| compound | space group | case | theory | remark | result |
|---|---|---|---|---|---|
| α-zirconium | P6_3/mmc, No. 194 | - | EAM (force field) | - | lowest zone-center optical phonon frequency (negative if imaginary) 89.47 1/cm |
| tetragonal Ni2Mn6CN | P4/mmm, No. 123 | - | PET-OMat-S (machine-learned potential) | - | lowest zone-center optical phonon frequency (negative if imaginary) 99.60 1/cm |
| BC8 silicon | - | at 1.5 GPa | DFT-r2SCAN | - | lowest zone-center optical phonon frequency (negative if imaginary) 174.1 1/cm |
| monoclinic ordered Sn0.2Ge0.8S | Cm, No. 8 | - | MACE-MPA-0 (machine-learned potential) | - | lowest zone-center optical phonon frequency (negative if imaginary) 51.29 1/cm |
| orthorhombic ZrHf4Pb5O15 | Cmm2, No. 35 | - | MACE-MPA-0 (machine-learned potential) | - | lowest zone-center optical phonon frequency (negative if imaginary) -59.57 1/cm |
| monoclinic MgCuS2 | C2/m, No. 12 | - | WC | - | lowest zone-center optical phonon frequency (negative if imaginary) 72.29 1/cm |
| L12-ordered Fe3Pd | - | - | r²SCAN+rVV10 | - | lowest zone-center optical phonon frequency (negative if imaginary) 126.3 1/cm |
| orthorhombic CdCa3O4 | Cmmm, No. 65 | -1.5% uniaxial strain along [100], other dimensions held | DFT-PBEsol | - | lowest zone-center optical phonon frequency (negative if imaginary) 115.7 1/cm; average ε∞ 4.282; direction-averaged n(0) 2.069 |
| rhombohedral ordered Si0.5Ge0.5 | R-3m, No. 166 | +3% biaxial strain in the (10-10) plane, other dimensions held | PET-OMat-S (machine-learned potential) | - | lowest zone-center optical phonon frequency (negative if imaginary) 87.15 1/cm |
| orthorhombic HfAl2MgO6 | Imm2, No. 44 | - | SevenNet-l3i5 (machine-learned potential) | - | lowest zone-center optical phonon frequency (negative if imaginary) -105.7 1/cm |
| cubic perovskite calcium tin oxide | - | - | DFT-PBE | - | lowest zone-center optical phonon frequency (negative if imaginary) -138.9 1/cm |
| cubic WTi | Pm-3m, No. 221 | -0.5% biaxial strain in the (001) plane | DFT-PBEsol | - | lowest zone-center optical phonon frequency (negative if imaginary) 247.0 1/cm |
| tetragonal ordered Cd0.2Zn0.8S | I-4m2, No. 119 | - | Stillinger-Weber (force field) | - | lowest zone-center optical phonon frequency (negative if imaginary) 55.95 1/cm |
| monoclinic AlGa4YN6 | Cm, No. 8 | - | DFT-PBE | - | lowest zone-center optical phonon frequency (negative if imaginary) 136.7 1/cm; average ε∞ 5.985; direction-averaged n(0) 2.446 |
| tetragonal ordered CsBr0.5I0.5 | P4/mmm, No. 123 | - | PET-MAD-S 1.6+D3(BJ) (machine-learned potential) | - | lowest zone-center optical phonon frequency (negative if imaginary) 43.22 1/cm |
| YScPb | I4/mmm | - | DFT-PBE | - | lowest zone-center optical phonon frequency (negative if imaginary) 56.82 1/cm |
| rhombohedral ordered PtGe0.25Si0.75 | R3m, No. 160 | - | MACE-MPA-0 (machine-learned potential) | - | lowest zone-center optical phonon frequency (negative if imaginary) -66.61 1/cm |
| trigonal Mo2W | P-3m1, No. 164 | +2.4% biaxial strain in the (0001) plane | PET-OMat-S (machine-learned potential) | - | lowest zone-center optical phonon frequency (negative if imaginary) 160.0 1/cm |
| RuFeSi4 | P4/mmm | - | PET-OMat-S (machine-learned potential) | - | lowest zone-center optical phonon frequency (negative if imaginary) 157.6 1/cm |
| MoRu | P4/mmm | on the lattice of MoCu | DFT-PBE | - | lowest zone-center optical phonon frequency (negative if imaginary) 150.3 1/cm |
| rhombohedral ordered AlAs0.5Sb0.5 | R3m, No. 160 | +3.6% shear strain between [0001] and [1-100] | PET-OMat-S (machine-learned potential) | - | lowest zone-center optical phonon frequency (negative if imaginary) 58.14 1/cm |
| MnFeNi2 | P4/mmm | - | MACE-MPA-0 (machine-learned potential) | not the ground state | lowest zone-center optical phonon frequency (negative if imaginary) 188.3 1/cm |
| trigonal HfZr2O6 | P-3m1, No. 164 | - | DFT-PBE | - | lowest zone-center optical phonon frequency (negative if imaginary) 87.59 1/cm |
| AlB2-type HfB2 | P6/mmm | +3% uniaxial strain along [0001], other dimensions held | DFT-r2SCAN | - | lowest zone-center optical phonon frequency (negative if imaginary) 420.2 1/cm |
| cubic HfMg4SiO8 | F-43m, No. 216 | - | MACE-MPA-0 (machine-learned potential) | - | lowest zone-center optical phonon frequency (negative if imaginary) 141.4 1/cm |
| NiAs-type nickel(II) telluride | - | -1.5% biaxial strain in the (0001) plane | DFT-PBEsol | - | lowest zone-center optical phonon frequency (negative if imaginary) 116.2 1/cm |
| monoclinic Ti2Hf2CN3 | Cm, No. 8 | - | PET-MAD-S 1.6 (machine-learned potential) | - | lowest zone-center optical phonon frequency (negative if imaginary) 123.1 1/cm |
| MgCdCl4 | - | sheet, +4% uniaxial strain in its plane, at right angles to a shortest lattice vector, other dimensions held | PET-OMAD-S+D3(BJ) (machine-learned potential) | - | lowest zone-center optical phonon frequency (negative if imaginary) 66.72 1/cm |
| cubic Os2RbS6 | Fd-3m, No. 227 | - | MACE-MPA-0 (machine-learned potential) | - | lowest zone-center optical phonon frequency (negative if imaginary) -103.7 1/cm |
| hexagonal MoSeTe | P6_3mc, No. 186 | - | PBE+D3(BJ) | - | lowest zone-center optical phonon frequency (negative if imaginary) 31.32 1/cm |
| HfGe2SiO8 | Cmm2 | - | DFT-PBEsol | - | lowest zone-center optical phonon frequency (negative if imaginary) 75.98 1/cm |
| CoFeNi | P3m1 | - | EAM (force field) | - | lowest zone-center optical phonon frequency (negative if imaginary) 101.7 1/cm |